crystal	space group	case	theory	remark	result
K2IrBr6	C2/m	-	DFT (PBEsol)	-	density of states within about 0.4 eV of the Fermi level 0.690 states/eV per atom; spin polarisation near the Fermi level -18.49 %; largest spin moment on one atom 0.423 μB
tetragonal FeGa4Al	I4/mcm	-	r2SCAN meta-GGA	-	density of states within about 0.4 eV of the Fermi level 0.395 states/eV per atom; spin polarisation near the Fermi level -34.76 %; largest spin moment on one atom 1.588 μB
hexagonal CaAu5	P6/mmm	Pd(Au) center (8-fold site), 1/30 substitution	HSE06 hybrid DFT	doubtful	density of states within about 0.4 eV of the Fermi level 0.283 states/eV per atom
YZn2Al2	I4/mmm	In substituting for Al, 25% In	r2SCAN meta-GGA	-	density of states within about 0.4 eV of the Fermi level 0.250 states/eV per atom
Ta2CrMn8Al	P3m1	neutral Ta vacancy (next to 3 Al, 12 Mn and 1 Ta), 36-atom cell	r2SCAN+rVV10	doubtful	density of states within about 0.4 eV of the Fermi level 0.895 states/eV per atom; spin polarisation near the Fermi level 5.71 %; net spin moment of the cell 17.67 μB; largest spin moment on one atom 2.757 μB
cubic IrPdCuGa	F-43m	Cu(Ga)[0] center, supercell of 32 atoms	HISS	-	density of states within about 0.4 eV of the Fermi level 0.321 states/eV per atom
hexagonal NbW3S6Se2	P-6m2	V(Se)[0] center, supercell of 36 atoms	r2SCAN+rVV10	-	density of states within about 0.4 eV of the Fermi level 0.207 states/eV per atom
L12 Fe3Ga	Pm-3m	Be substituting for Fe, 16.7% Be	HSE12s	-	density of states within about 0.4 eV of the Fermi level 0.293 states/eV per atom; spin polarisation near the Fermi level -27.52 %; net spin moment of the cell 14.24 μB; largest spin moment on one atom 3.107 μB
hexagonal Sr3Ca2Sb3	P6_3/mcm	O(i)[0] center, supercell of 32 atoms	HSE06 hybrid DFT	-	density of states within about 0.4 eV of the Fermi level 0.182 states/eV per atom
rhombohedral PdNi2Ge4	R-3m	Cu(Ni) center, 1/8 substitution	r2SCAN meta-GGA	-	density of states within about 0.4 eV of the Fermi level 0.338 states/eV per atom
rhombohedral Ti2Al2Hf2C5	R-3m	O(C) center (5-fold site), 1/15 substitution	HSE03	-	density of states within about 0.4 eV of the Fermi level 0.281 states/eV per atom
orthorhombic LaNi4Si	Cmmm	-	MS0	-	density of states within about 0.4 eV of the Fermi level 0.593 states/eV per atom